First-principles data

F-terminated diamond(110) contacted by ScSi
functional: r2SCAN meta-GGA
interfacial energy γ: -5.33 J m-2

YMg14Fe (space group Amm2, orthorhombic)
functional: r2SCAN meta-GGA
EFG Vzz (Fe): -3.85 ×10²¹ V/m²
quadrupole asymmetry parameter for iron: 0.03